Computed values

At the DFT-r2SCAN level, NaAsP2O7 (P1) shows a net magnetic moment μ of 0.00 μB/atom.
At the DFT-r2SCAN level, Mo₂ZnGa₇ (R-3m) (remark: the magnetic order is undecided) shows a net magnetic moment μ of 0.04 μB/atom.
At the DFT-r2SCAN level, NaZn₂ScO₄ (R-3m) shows a net magnetic moment μ of 0.00 μB/atom.
At the r2SCAN+rVV10 level, N₂S₄O₂ (P-1) shows a net magnetic moment μ of 0.00 μB/atom.
At the DFT-r2SCAN level, ZnIn₄P₄Te (R3m) shows a net magnetic moment μ of 0.00 μB/atom.
At the DFT-r2SCAN level, PbPt₃O₇ (R-3) shows a net magnetic moment μ of 0.00 μB/atom.
According to r2SCANh, Sr4Mg3Zn5N8 (P3m1) has a net magnetic moment μ of 0.00 μB/atom.
At the DFT-r2SCAN level, CsHfZr₃As₂Te₄ (Pm) shows a net magnetic moment μ of 0.00 μB/atom.
According to DFT-r2SCAN, NaW₃O₈ (Amm2) has a net magnetic moment μ of 0.00 μB/atom.
According to r2SCAN+D4, HfCl₂ (hafnium dichloride) (P6₃/mmc) has a net magnetic moment μ of 0.00 μB/atom.
According to r2SCAN+D4, Bi₂Ge₄Se₅S₂ (Cm) has a net magnetic moment μ of 0.00 μB/atom.
According to DFT-r2SCAN, LiCaLuMg₁₃Se₁₅S (R3m) has a net magnetic moment μ of 0.00 μB/atom.
At the DFT-r2SCAN level, Sc₄S₃ (R-3m) shows a net magnetic moment μ of 0.00 μB/atom.
At the DFT-HSE06 level, Sr₂Te₇O₁₆ (C2) shows a net magnetic moment μ of 0.00 μB/atom.
At the DFT-r2SCAN level, AgMg2InS4 (Cm) shows a net magnetic moment μ of 0.00 μB/atom.
At the DFT-HSE06 level, LaSbSiO₆ (P-6c2) shows a net magnetic moment μ of 0.00 μB/atom.
According to DFT-r2SCAN, SrSb₃ (C2/m) has a net magnetic moment μ of 0.00 μB/atom.
At the DFT-r2SCAN level, Y4Mg3Ag10 (Cmce) shows a net magnetic moment μ of 0.00 μB/atom.
According to DFT-r2SCAN, NaScTi₂O₆ (R3) has a net magnetic moment μ of 0.00 μB/atom.
According to DFT-r2SCAN, NbCoGe (Pnma) (remark: the magnetic order is undecided) has a net magnetic moment μ of 0.00 μB/atom.
At the r2SCAN+rVV10 level, K₅InSe₄ (P2₁/c) shows a net magnetic moment μ of 0.00 μB/atom.
At the DFT-HSE06 level, Bi2ThO4Cl2 (I4/mmm) shows a net magnetic moment μ of 0.00 μB/atom.
At the DFT-r2SCAN level, YZr2Co3Sb2Te (P3m1) shows a net magnetic moment μ of 0.00 μB/atom.
At the DFT-r2SCAN level, KBa₂Nb₄O₁₂ (I4/mmm) shows a net magnetic moment μ of 0.00 μB/atom.
At the r2SCAN+rVV10 level, Li₃GaGe₂ (Cmcm) shows a net magnetic moment μ of 0.00 μB/atom.
According to DFT-r2SCAN, Lu₂MoO₆ (P321) has a net magnetic moment μ of 0.00 μB/atom.
According to DFT-r2SCAN, Mg13Se7S6 (R-3) has a net magnetic moment μ of 0.00 μB/atom.
According to r2SCAN+rVV10, BeGa₂GeN₄ (I-4) has a net magnetic moment μ of 0.00 μB/atom.
According to HSEsol, Li₂Ti₃Pd₂CuIn₃ (I-4m2) has a net magnetic moment μ of 0.00 μB/atom.
At the r2SCAN+U level, NaCuO₂ (sodium cuprate(III)) (C2/m) shows a net magnetic moment μ of 0.00 μB/atom.
At the DFT-r2SCAN level, Cs2SnBr3F3 (P213) shows a net magnetic moment μ of 0.00 μB/atom.
According to r2SCAN+rVV10, KBaHgSbO₆ (I-4m2) has a net magnetic moment μ of 0.00 μB/atom.